Calculated properties

PBEsol+D3(BJ)-ATM run on trigonal K3H2Cl (P-3m1) finished: total (electronic + ionic) dielectric constant = 6.3
GGA-PBEsol run on orthorhombic perovskite lanthanum yttrium oxide, at 9 GPa finished: total (electronic + ionic) dielectric constant = 35.0 [expt.: LaYO3 (Pnma): static permittivity = 29 (film, La2O3 and Y2O3 combined 1:1)]
GGA-PBEsol run on tetragonal Cu2ScAlSe4 (I-42m), +1% biaxial strain in the (001) plane (remark: doubtful) finished: total (electronic + ionic) dielectric constant = 11.4
r2SCAN meta-GGA run on tetragonal MgAl2Se4 (I-42m), +3% biaxial strain in the (001) plane finished: total (electronic + ionic) dielectric constant = 7.6
GGA-PBEsol run on MgGeF6 (Fm-3m), on the lattice of MgTiF6 finished: total (electronic + ionic) dielectric constant = 5.3
r2SCAN meta-GGA run on trigonal CsPtO6I (P312) finished: total (electronic + ionic) dielectric constant = 7.0
GGA-PBEsol run on ilmenite-type magnesium metastannate (R-3) finished: total (electronic + ionic) dielectric constant = 10.7 [expt.: MgSnO3 (phase not stated): static permittivity = 33 (ceramic, 293 K, at 1 MHz)]
GGA-PBEsol run on rhombohedral KTlI2 (R3m), +4.5% uniaxial strain along [11-20] finished: total (electronic + ionic) dielectric constant = 10.2
GGA-PBEsol run on tetragonal K2CaGeO4 (I-4) finished: total (electronic + ionic) dielectric constant = 11.6
r2SCAN+D3(BJ)-ATM run on rhombohedral CdS (cadmium sulfide) (R3m) finished: total (electronic + ionic) dielectric constant = 8.8 [expt.: CdS (wurtzite, P63mc): static permittivity = 9.12 (one of two values listed)]
GGA-PBEsol run on CsAuH3 (I4/mmm) finished: total (electronic + ionic) dielectric constant = 9.0
r2SCAN meta-GGA run on orthorhombic ordered In0.4Ga0.4Al0.2P (Imm2) finished: total (electronic + ionic) dielectric constant = 11.6
GGA-PBEsol run on tetragonal MgAg2SiS4 (P-42m) finished: total (electronic + ionic) dielectric constant = 8.4
GGA-PBEsol run on ScPO4 (Cmmm) (remark: doubtful) finished: total (electronic + ionic) dielectric constant = 25.3
r2SCAN meta-GGA run on monoclinic Cs2Na3LiF6 (C2) finished: total (electronic + ionic) dielectric constant = 8.8
r2SCAN meta-GGA run on orthorhombic ordered Mg0.5Zn0.5S (Pna2_1), +1% biaxial strain in the (001) plane, other dimensions held finished: total (electronic + ionic) dielectric constant = 7.6
GGA-PBEsol run on rhombohedral BeCdZn2S4 (R3m), +3% biaxial strain in the (0001) plane, other dimensions held finished: total (electronic + ionic) dielectric constant = 10.1
GGA-PBEsol run on orthorhombic ordered Ge0.25Sn0.5Si0.25O2 (Cmm2) finished: total (electronic + ionic) dielectric constant = 14.4
GGA-PBEsol run on rhombohedral Y2In2AlN5 (R-3m), +1.5% shear strain between [0001] and [11-20] finished: total (electronic + ionic) dielectric constant = 37.6
r2SCAN+D3(BJ) run on monoclinic Rb2Zn2OSe2 (C2/m), +2% uniaxial strain along [100] finished: total (electronic + ionic) dielectric constant = 9.1
GGA-PBEsol run on Cd2BeSSe2 (P3m1) (remark: doubtful) finished: total (electronic + ionic) dielectric constant = 10.2
GGA-PBEsol run on ilmenite-type ZnGeO3 (R-3), -1.2% biaxial strain in the (0001) plane finished: total (electronic + ionic) dielectric constant = 14.5
GGA-PBEsol run on SrCaTi2O6 (Pmc21) finished: total (electronic + ionic) dielectric constant = 210.7 [expt.: Sr0.5Ca0.5TiO3 (alloy): static permittivity = 236 (ceramic, at 1.2 GHz)]
GGA-PBEsol run on trigonal lithium hexafluorozirconate finished: total (electronic + ionic) dielectric constant = 9.8